Computed values

## Pd-Pt-In compound Pd4PtIn (space group Cmmm)
r²SCAN results
volume per atom: 15.7 Å³/atom

## KGaI4 (space group P21/c)
r2SCAN+rVV10 results
occupied I 5p band centre relative to the VBM: -1.36 eV

## LiPdPaS3 (space group Cmcm)
r2SCAN+rVV10 results
electron effective mass parallel to the layers: 8.1 m_e
m*_DOS (electrons): 18 m_e
NC (300 K): 2e+21 per cm³
E_CB2 − E_CB1: 0.00 eV
mh: 1.7 m_e
in-plane effective mass of holes: 1.2 m_e

## Na2UPu2Se6 (space group C2/m)
r2SCAN+rVV10 results
average QTAIM atomic volume of Na: 9.7 Å^3
average QTAIM atomic volume of U: 20.9 Å^3
average QTAIM atomic volume of Pu: 21.5 Å^3
average QTAIM atomic volume of Se: 37.7 Å^3